Computed values

| formula | system | functional | remark | energy relative to AbA Bc stacking [meV per unit cell] | interlayer spacing between the facing atomic planes [Å] | electrostatic potential step (vacuum above minus below) [mV] |
|---|---|---|---|---|---|---|
| bilayer of boron phosphide on WSSe (Se-W-S from the bottom) with its upper layer shifted 7/12 of the cell's long diagonal from AbA Ab stacking | sites lettered from the bottom, anions in capitals, strained to a common lattice, AbA Bc is at 1/3 | r2SCAN+rVV10 | not checked against measurements | 33.20 | 3.606 | -596.5 |